Simulation summary

LDA predicts that Ta2Se3S2 (C2/m) (remark: doubtful: it includes the strain energy of another functional's geometry) has an energy relative to the composition-weighted average of Ta$_{2}$S$_{5}$ and Ta$_{2}$Se$_{5}$ in their C2/m forms of 15.94 meV per atom.